Computed values

Co₂AgBr₆ (space group C2/c) was studied in r²SCAN+U+rVV10, where its electrons per atom (filled shells, Ag 4d) equals 9.6, its band centre from the valence band top (filled shells, Ag 4d) equals -3.34 eV, its electrons per atom (filled shells, Co 3d) equals 7.3, its band centre from the valence band top (filled shells, Co 3d) equals -3.67 eV, its electrons per atom (filled shells, Br 4p) equals 5.5 and its band centre from the valence band top (filled shells, Br 4p) equals -2.14 eV. Within r²SCAN, Ir₃Ru₅ (space group Cmmm) is found to have an electrons per atom (filled shells, Ru 4d) of 7.1, a band centre from the Fermi level (filled shells, Ru 4d) of -3.21 eV, an electrons per atom (filled shells, Ir 5d) of 7.8 and a band centre from the Fermi level (filled shells, Ir 5d) of -3.87 eV. FeY₇Cl₁₂ (space group R3̄) was studied in r²SCAN+rVV10, where its electrons per atom (filled shells, Y 4d) equals 1.8, its band centre from the valence band top (filled shells, Y 4d) equals -3.26 eV, its electrons per atom (filled shells, Fe 3d) equals 6.9, its band centre from the valence band top (filled shells, Fe 3d) equals -1.50 eV, its electrons per atom (filled shells, Cl 3p) equals 5.4 and its band centre from the valence band top (filled shells, Cl 3p) equals -6.08 eV. Mn₃CeRa₄O₁₂ (space group R3̄m) was studied in r²SCAN+U, where its electrons per atom (filled shells, O 2p) equals 5.0 and its band centre from the valence band top (filled shells, O 2p) equals -1.87 eV. Sr₂Ta₂O₇ (strontium pyrotantalate) (space group Fd3̄m) was studied in r²SCAN, where its electrons per atom (filled shells, Ta 5d) equals 2.3, its band centre from the valence band top (filled shells, Ta 5d) equals -5.50 eV, its electrons per atom (filled shells, O 2p) equals 5.0 and its band centre from the valence band top (filled shells, O 2p) equals -3.76 eV. Ni₁₄MnSb (space group P4/mmm) was studied in r²SCAN, where its electrons per atom (filled shells, Mn 3d) equals 5.6, its band centre from the Fermi level (filled shells, Mn 3d) equals -2.81 eV, its electrons per atom (filled shells, Ni 3d) equals 8.8, its band centre from the Fermi level (filled shells, Ni 3d) equals -2.26 eV, its electrons per atom (filled shells, Sb 5s) equals 1.6 and its band centre from the Fermi level (filled shells, Sb 5s) equals -11.33 eV. V₂FeAg₃O₈ (space group C2/c) was studied in r²SCAN+U, where its electrons per atom (filled shells, Ag 4d) equals 9.9, its band centre from the valence band top (filled shells, Ag 4d) equals -1.75 eV, its electrons per atom (filled shells, Fe 3d) equals 5.6, its band centre from the valence band top (filled shells, Fe 3d) equals -6.42 eV, its electrons per atom (filled shells, V 3d) equals 2.9 and its band centre from the valence band top (filled shells, V 3d) equals -4.05 eV. Al₂Ga₂Nd (space group I4/mmm) was studied in r²SCAN, where its electrons per atom (filled shells, Nd 5d) equals 2.3, its band centre from the Fermi level (filled shells, Nd 5d) equals -2.47 eV, its electrons per atom (filled shells, Ga 4s) equals 1.0, its band centre from the Fermi level (filled shells, Ga 4s) equals -7.18 eV, its electrons per atom (filled shells, Ga 4p) equals 2.3 and its band centre from the Fermi level (filled shells, Ga 4p) equals -3.54 eV. Within r²SCAN, InIr₂Sr₆ (space group Immm) is found to have an electrons per atom (filled shells, Ir 5d) of 8.7, a band centre from the Fermi level (filled shells, Ir 5d) of -1.86 eV, an electrons per atom (filled shells, In 5s) of 1.7, a band centre from the Fermi level (filled shells, In 5s) of -4.98 eV, an electrons per atom (filled shells, In 5p) of 3.4 and a band centre from the Fermi level (filled shells, In 5p) of -0.84 eV. Within r²SCAN+rVV10, Nb₂Cs₃Se₁₁ (space group P2₁/c) is found to have an electrons per atom (filled shells, Cs 5p) of 6.0, a band centre from the valence band top (filled shells, Cs 5p) of -8.24 eV, an electrons per atom (filled shells, Nb 4d) of 4.0, an electrons per atom (filled shells, Se 4p) of 4.4 and a band centre from the valence band top (filled shells, Se 4p) of -2.64 eV. Within r²SCAN+rVV10, C18H10Ca2CuO14 (space group P-1) is found to have an electrons per atom (filled shells, Cu 3d) of 9.3, a band centre from the valence band top (filled shells, Cu 3d) of -1.95 eV, an electrons per atom (filled shells, H 1s) of 0.6, a band centre from the valence band top (filled shells, H 1s) of -6.08 eV, an electrons per atom (filled shells, C 2p) of 2.5 and a band centre from the valence band top (filled shells, C 2p) of -5.06 eV. Mn₃NbP₆O₂₄ (space group R3) was studied in r²SCAN+U, where its electrons per atom (filled shells, Mn 3d) equals 4.7, its band centre from the Fermi level (filled shells, Mn 3d) equals -4.20 eV, its electrons per atom (filled shells, Nb 4d) equals 2.5, its band centre from the Fermi level (filled shells, Nb 4d) equals -4.68 eV, its electrons per atom (filled shells, P 3p) equals 1.0 and its band centre from the Fermi level (filled shells, P 3p) equals -5.14 eV.